Calculated properties

formula	space group	case	theory	remark	result	experimental value
4H-stannic sulfide	-	2D slab, 4-layer	PBEsol+D3(BJ)+SOC	doubtful	electron affinity χ 5.41 eV	SnS2 (P-3m1): electron affinity 4.16 eV (single crystal, 300 K, slight surface contamination, possible band bending, XPS and IPES)
Sn2TiSiO8	Pm	-	MACE-MPA-0 (machine-learned potential)	-	volume per atom 10.9 Å^3/atom	-
PdSeS	Pca2_1	-	DFT-PBE	doubtful: it includes the strain energy of another functional's geometry	enthalpy of formation -0.21 eV per atom	-
H2Zn4AsPO10	P1	-	MACE-MPA-0 (machine-learned potential)	-	shear modulus (VRH average) 27.39 GPa; VRH Young's modulus 70.52 GPa; frequency of the highest optical mode at Γ in the computed cell 3494 cm⁻¹; mixing energy relative to HZn2PO5 and HZn2AsO5 in the P-1 structure 0.923 meV/atom; isotropic Poisson ratio (VRH) 0.287; vL (polycrystal) 4.719 km s⁻¹	-